Calculated properties

crystal & symmetry & theory & result \\
\hline
YbRhO$_3$ & Cmcm & DFT-HSE06 & calculated E$_g$ 2.93 eV \\
Ta4NiPt & P4/mcc & DFT-r2SCAN & reflectivity (450 nm) 53 %; reflectivity (550 nm) 54 %; reflectivity (633 nm) 57 %; reflectivity (650 nm) 57 % \\
K$_2$YSbSe$_4$ & P2/m & r2SCAN+rVV10 & hole effective mass along a 0.39 m0; hole effective mass along [010] 1.8 m0; m$_h$* (⊥ ab plane) 17 m0 \\
Sc$_3$PtN & Pnma & DFT-r2SCAN & shear modulus 53.6 GPa; modulus of elasticity 142 GPa; Poisson's ratio σ 0.33; density 6.95 g/cc; hydrostatic bulk modulus 136 GPa; universal anisotropy index A^U 0.56 \\
C3H7CoNO7 & P212121 & r2SCAN+U+rVV10 & average N Bader charge -0.64 e; average H Bader charge 0.35 e; average Co Bader charge 1.48 e; average C Bader charge 1.70 e; average O Bader charge -1.20 e \\
Sr$_3$Ga$_4$Al$_2$ & P$\bar{6}$m2 & DFT-r2SCAN & width of the hyperbolic region 0.00 eV; average imaginary part of the interband relative permittivity (800–2500 nm) 17 \\
MnPt$_7$Ge$_2$Bi$_2$ & I4/mmm & DFT-r2SCAN & closest Pt–Ge contact distance 2.43 Å; closest Mn–Pt contact distance 2.78 Å; closest Pt–Bi contact distance 2.81 Å \\
C$_9$H$_6$N$_6$ & P$\bar{1}$ & r2SCAN+rVV10 & CB effective mass m$_e$* at 9° from the a* direction 2.7 m0; electron m* at 12° relative to [011] 4.6 m0; electron m* at 4° relative to [01$\bar{1}$] 17 m0 \\
In$_2$ZrI$_6$ & R$\bar{3}$ & DFT-HSE06 & calculated E$_g$ 1.97 eV \\
Ti$_2$V$_3$Cr & R$\bar{3}$m & DFT-r2SCAN & average Ti Bader charge 1.11 e; average V Bader charge -0.35 e; average Cr Bader charge -1.16 e \\
Sc$_4$Sb$_3$Se & Cmmm & DFT-r2SCAN & formation energy per atom -1.29 eV atom⁻¹ \\
TlVAsI$_6$ & P312 & r2SCAN+U+rVV10 & θ$_{CW}$ -9.2 K \\
Ba$_2$CuAs$_2$ & C2/m & r2SCAN+rVV10 & σ$_{abs}$/V for a small spherical nanoparticle in water at λ = 400–700 nm 12 μm²/μm³; σ$_{abs}$/V for a small spherical nanoparticle in water at λ = 700–1350 nm 2.0 μm²/μm³ \\
C$_{16}$H$_{15}$NO$_3$ & P$\bar{1}$ & r2SCAN + spin-orbit coupling & VB spin splitting 0.00 meV; k-linear spin-splitting coefficient of the valence band 0.00 eV Å; conduction-band spin splitting Δ$_c$ 0.00 meV; spin-splitting strength α in the conduction band 0.00 eV Å \\
GdAtCl$_2$ & C2/m & DFT-HSE06 & calculated minimum direct energy gap 4.08 eV; calculated band gap including spin-orbit coupling 3.16 eV \\
Y4CN & Imma & DFT-r2SCAN & shear modulus 45.9 GPa; modulus of elasticity 115 GPa; Poisson's ratio σ 0.26; density 4.83 g/cc; hydrostatic bulk modulus 79.0 GPa; universal anisotropy index A^U 0.68 \\
BaLa$_3$Ru & Pmmm & DFT-r2SCAN & abs(C$_Q$) for Ru 32.8 MHz; highest pure quadrupole resonance frequency of ruthenium 9.20 MHz \\
Rb$_2$BiScTe$_4$ & P2/m & r2SCAN+rVV10 & abs(C$_Q$) for Sc 2.65 MHz; highest pure quadrupole resonance frequency of scandium 0.515 MHz \\
RbCeCuCl$_6$ & P$\bar{1}$ & DFT-HSE06 & calculated minimum direct energy gap 1.32 eV \\
Sn(NH$_3$)$_2$F$_4$ & P2$_1$/c & r2SCAN+rVV10 & mean atomic volume 9.0 A^3/atom \\
Y4PtZn2Al & R-3m & DFT-r2SCAN & absorptive part of the interband relative permittivity at 0.5 eV 65; absorptive part of the interband relative permittivity at 0.75 eV 40; absorptive part of the interband relative permittivity at 1 eV 22; absorptive part of the interband relative permittivity at 1.25 eV 19; absorptive part of the interband relative permittivity at 1.5 eV 20; absorptive part of the interband relative permittivity at 2 eV 16 \\
K$_2$CaMgP$_2$ & Ibam & r2SCAN+rVV10 & hole effective mass along a 0.73 m0; c-axis hole effective mass 2.6 m0; hole effective mass along [010] 7.5 m0 \\
SrPt3O4 & Pm-3n & DFT-r2SCAN & formation energy per atom -1.21 eV atom⁻¹ \\
LiAlBr4 & I-4 & DFT-HSE06 & calculated E$_g$ 5.72 eV \\